Formula	System	Method	Remark	Quadrupole coupling C_Q of ¹⁷O [MHz]	Field-gradient asymmetry η
amorphous InGaZnO4	O atom (bonded to 3 In and 1 Zn; to 3 In without the defect; 2.58 Å from the defect) at an O vacancy (charge +2; the missing O was bonded to 1 In, 1 Ga and 2 Zn; nearest metals Zn at 1.9 Å, Ga at 2.1 Å, Zn at 2.5 Å, In at 3.0 Å and Ga at 3.1 Å)	r²SCAN	such values missed their lab check; a learned potential made the glass	2.43	0.21